Simulation summary

DFT (PBEsol) gives La2C2N4BrCl in P-1 (2 + 2 superlattice) (remark: doubtful) a directional harmonic mean hole mass ⟨1/m_h*⟩⁻¹ of 4.128 m_e. r2SCAN meta-GGA predicts that zinc-blende BP in F-43m has a directional harmonic mean hole mass ⟨1/m_h*⟩⁻¹ of 0.265 m_e and a median photon energy hν for optical transitions of 6.410 eV. DFT (PBEsol) predicts that Re2AlGaSi2 in P21/m (2 + 2 superlattice) (remark: doubtful: the gap is so narrow that the bands may be inverted) has a directional harmonic mean hole mass ⟨1/m_h*⟩⁻¹ of 0.243 m_e. DFT (PBEsol) predicts that AgAlGaS3Br in Pm (2 + 2 superlattice) has a directional harmonic mean hole mass ⟨1/m_h*⟩⁻¹ of 0.819 m_e. SCAN predicts that rhombohedral KNbO3 (remark: doubtful) has a directional harmonic mean hole mass ⟨1/m_h*⟩⁻¹ of 1.680 m_e. DFT-LDA predicts that SnPbSb2O4ICl in Cm (2 + 2 superlattice) has a directional harmonic mean hole mass ⟨1/m_h*⟩⁻¹ of 1.184 m_e. DFT-LDA predicts that Rb2ZrI6 in Fm-3m (remark: doubtful) has a directional harmonic mean hole mass ⟨1/m_h*⟩⁻¹ of 0.667 m_e. DFT-LDA predicts that ScAlN2 in Pmc21 has a directional harmonic mean hole mass ⟨1/m_h*⟩⁻¹ of 0.467 m_e. DFT (PBEsol) gives K2Au4AsP in I-4 (1 + 1 superlattice) a directional harmonic mean hole mass ⟨1/m_h*⟩⁻¹ of 0.175 m_e. rMS-RPBEl predicts that BaSrC4 in C2/m (2 + 2 superlattice) has a directional harmonic mean hole mass ⟨1/m_h*⟩⁻¹ of 4.569 m_e. r2SCAN meta-GGA gives Mg3ZnSe4 in P-43m a directional harmonic mean hole mass ⟨1/m_h*⟩⁻¹ of 0.488 m_e and a median photon energy hν for optical transitions of 6.516 eV. DFT (PBEsol) gives LaYTa2O8 in Cm (1 + 1 superlattice) a directional harmonic mean hole mass ⟨1/m_h*⟩⁻¹ of 3.251 m_e. DFT-LDA gives LaScAl2O6 in P4/mmm (2 + 2 superlattice) a directional harmonic mean hole mass ⟨1/m_h*⟩⁻¹ of 1.806 m_e. SCAN+rVV10 gives ZnCd5SeSTe4 in P3m1 (1 + 1 superlattice) a directional harmonic mean hole mass ⟨1/m_h*⟩⁻¹ of 0.240 m_e. r²SCAN+D3(BJ) gives HfTiS4 in P-3m1 (2 + 2 superlattice) a directional harmonic mean hole mass ⟨1/m_h*⟩⁻¹ of 0.768 m_e. mBJ gives SnSeS in Pc (2 + 2 superlattice) (remark: doubtful) a directional harmonic mean hole mass ⟨1/m_h*⟩⁻¹ of 1.197 m_e. DFT (PBEsol) predicts that chalcopyrite CdSiAs2 in I-42d has a directional harmonic mean hole mass ⟨1/m_h*⟩⁻¹ of 0.103 m_e. DFT (PBEsol) gives SnGeSi6 in I-4 (1 + 1 superlattice) a directional harmonic mean hole mass ⟨1/m_h*⟩⁻¹ of 0.186 m_e. DFT (PBEsol) predicts that K2Na2PoTe in P4/nmm (2 + 2 superlattice) has a directional harmonic mean hole mass ⟨1/m_h*⟩⁻¹ of 0.606 m_e, a modulus of rigidity (Hill average) of 9.27 GPa, a Young's modulus E in the Hill approximation of 23.54 GPa, a C11 of 31.80 GPa, a C12 of 6.05 GPa and a C13 of 12.49 GPa. HSE06 hybrid DFT predicts that wolframite-type MgWO4 in P2/c (remark: doubtful) has a directional harmonic mean hole mass ⟨1/m_h*⟩⁻¹ of 2.358 m_e. r2SCAN meta-GGA gives cubic perovskite YAlO3 a directional harmonic mean hole mass ⟨1/m_h*⟩⁻¹ of 0.756 m_e and a median photon energy hν for optical transitions of 9.125 eV. DFT (PBEsol) predicts that AlGaTeSSe in Pc (2 + 2 superlattice) has a directional harmonic mean hole mass ⟨1/m_h*⟩⁻¹ of 0.488 m_e. r2SCAN meta-GGA gives V2CoIrNi2Si6 in Pm (1 + 1 superlattice) (remark: doubtful: the gap is so narrow that the bands may be inverted) a directional harmonic mean hole mass ⟨1/m_h*⟩⁻¹ of 1.518 m_e. MS-PBEl gives HgCN2 in R-3m (remark: doubtful) a directional harmonic mean hole mass ⟨1/m_h*⟩⁻¹ of 0.677 m_e.